Calculated properties

1. CdZnSeTe in P3m1, -4.5% biaxial strain in the (0001) plane: PBEsol total energy per atom referenced to zero strain 32.90 meV atom⁻¹, avg. in-plane stress (+ = tension) -4.367 GPa
2. CoB in Pnma, +1.5% biaxial strain in the (010) plane: HSE06 total energy per atom referenced to zero strain 5.770 meV atom⁻¹, avg. in-plane stress (+ = tension) 8.093 GPa